Simulation summary

optB88-vdW//rev-vdW-DF2 run on CF3C(O)CCOH* dissociation to CF3C(O)CCO* + H* at the (211) surface of iridium (remark: the same calculation in rev-vdW-DF2 missed its lab check) finished: forward barrier E_a,fwd, referenced to the adsorbed reactant = 0.79 eV, TS energy vs. gas-phase reactant = -3.43 eV
rev-vdW-DF2 run on scission of a ring bond in cyclo[CCCH2CHCHCHCHCH]*, yielding CH2CHCHCHCHCHCC*, on Cu(111) (remark: this method missed its lab check) finished: forward barrier E_a,fwd, referenced to the adsorbed reactant = 0.82 eV
RPBE//rev-vdW-DF2 run on reaction cyclo[CCCHCHCH]* → CCHCHCHC* on Mo(110) precovered with 10.7 O per nm², 1.12 nm² cell (remark: the layer has a lower arrangement that the search missed; the barrier may be far too high, as the path may not begin at the reactant's lowest pose; the layer rearranges into a higher form than its reference, and a lower one may exist) finished: forward barrier E_a,fwd, referenced to the adsorbed reactant = 1.25 eV, TS energy shift, covered minus clean surface, gas-referenced = 1.30 eV
rev-vdW-DF2 run on H loss from SiH2Cl* to give SiHCl* and H* on the Si-terminated (210) facet of TiSi (axis convention b < c < a) (remark: this method missed its lab check) finished: forward barrier E_a,fwd, referenced to the adsorbed reactant = 0.33 eV
RPBE//rev-vdW-DF2 run on reaction Ti(CH3)2(Cp)* → Ti(CH3)2* + (Cp)* on Al-terminated Al3Ti(110) (remark: only an estimate, as no saddle converged) finished: forward barrier E_a,fwd, referenced to the adsorbed reactant = 1.27 eV
RPBE//rev-vdW-DF2 run on the reaction Al(N(CH3)2)(C2H5)* → Al(N(CH3)2)* + C2H5* on Al-terminated γ-TiAl(110) finished: forward barrier E_a,fwd, referenced to the adsorbed reactant = 0.74 eV
RPBE//rev-vdW-DF2 run on SiCl2* -> SiCl* + Cl* on IrSi(011) with Si termination, in the b < a < c setting finished: forward barrier E_a,fwd, referenced to the adsorbed reactant = 0.28 eV, TS energy vs. gas-phase reactant = -1.97 eV
rev-vdW-DF2 run on the reaction SiHF2* → SiHF* + F* on Co/Si-terminated CoSi(100) (remark: this method missed its lab check) finished: forward barrier E_a,fwd, referenced to the adsorbed reactant = 0.68 eV